Computed values

At the r2SCAN+rVV10 level, a shorted KNbO3-based FeCAP (P4mm phase, (001) orientation) with Au(001) electrodes (16 cation planes thick, ending in NbO2 below and KO above, fcc Au strained to fit the film, abrupt single-domain model, polarized toward the top interface, planes counted from the interface that the polarization points away from) (remark: not checked against measurements) shows a Fermi-level density of states of cation layer 7 of 1.3e-05 per eV per cation, a Fermi-level density of states of cation layer 8 of 5.6e-08 per eV per cation, a Fermi-level density of states of cation layer 9 of 7.2e-06 per eV per cation, a Fermi-level density of states of cation layer 10 of 3.2e-08 per eV per cation, a Fermi-level density of states of cation layer 11 of 8.5e-05 per eV per cation and a Fermi-level density of states of cation layer 12 of 3.9e-07 per eV per cation.